Calculated properties

amorphous HfO2 with 6.7 OH per nm², ZrCl4 adsorbed on a full inhibitor layer of (dimethylamino)trimethylsilane (bound by SiMe3(NMe2) + H* → SiC3H9* + C2H7N; 2.5 per nm²), 1.19 nm² cell, gas at 10 Pa by transition-state theory on optB88-vdW//r2SCAN+rVV10 (remark: not checked against measurements; one patch of a glass that a learned potential made; with estimated vibrations) -> base-10 logarithm of the equilibrium fractional coverage of the intact adsorbate at 250 °C, without reactions -4.1
clean Ru(0001), bis(ethylcyclopentadienyl)ruthenium adsorbed on a full inhibitor layer of (3-aminopropyl)triethoxysilane (bound by APTES → SiC9H22NO3* + ½ H2; 1.3 per nm²), cell footprint 1.57 nm², gas pressure set to 10 Pa by transition-state theory on optB88-vdW//r2SCAN+rVV10 (remark: not checked against measurements; with estimated vibrations) -> base-10 logarithm of the equilibrium fractional coverage of the intact adsorbate at 250 °C, without reactions -3.9
SiO2(101) (α-cristobalite, NH2 coverage 4.9 nm⁻²), methoxo(methyl)bis(methylcyclopentadienyl)hafnium adsorbed, cell footprint 1.63 nm², gas pressure set to 10 Pa by transition-state theory on optB88-vdW//r2SCAN+rVV10 (remark: not checked against measurements; the slab has a lower form; the surface is metastable, as it has a lower form) -> base-10 logarithm of the equilibrium fractional coverage of the intact adsorbate at 250 °C, without reactions -4.5
clean Cu(111), Si(NCO)4 adsorbed on a full inhibitor layer of butanethiol (bound by BuSH → C4H9S* + ½ H2; 6.1 per nm²), less one molecule per cell,, cell footprint 1.48 nm², gas pressure set to 10 Pa by transition-state theory on rev-vdW-DF2//r2SCAN+rVV10 (remark: not checked against measurements; with estimated vibrations) -> base-10 logarithm of the equilibrium fractional coverage of the intact adsorbate at 250 °C, without reactions -8.9
clean W(110), methoxo(methyl)bis(methylcyclopentadienyl)hafnium adsorbed on a full inhibitor layer of butanethiol (bound by BuSH → C4H9S* + ½ H2; 6.1 per nm²), cell footprint 1.48 nm², gas pressure set to 10 Pa by transition-state theory on rev-vdW-DF2//r2SCAN+rVV10 (remark: not checked against measurements; with estimated vibrations) -> base-10 logarithm of the equilibrium fractional coverage of the intact adsorbate at 250 °C, without reactions -11.0
bare TiN(100) surface, Mo(CO)6 adsorbed on a full inhibitor layer of isopropanol (bound by iPrOH → C3H7O* + ½ H2; 5.0 per nm²), less one molecule per cell,, cell footprint 1.78 nm², gas pressure set to 10 Pa by transition-state theory on r2SCAN+rVV10 (remark: not checked against measurements; with estimated vibrations) -> base-10 logarithm of the equilibrium fractional coverage of the intact adsorbate at 250 °C, without reactions -10.6
bare Mo(110), MoO2Cl2 adsorbed on a full inhibitor layer of butyltrihydroxysilane (bound by Si(nBu)(OH)3 → SiC4H11O3* + ½ H2; 5.2 per nm²), 1.54 nm² cell, gas at 10 Pa by transition-state theory on r2SCAN+rVV10 (remark: not checked against measurements; the adsorbed precursor is ionized, so this holds only at about one per cell; the reference layer relaxed to a lower form; with estimated vibrations) -> base-10 logarithm of the equilibrium fractional coverage of the intact adsorbate at 400 °C, without reactions -6.7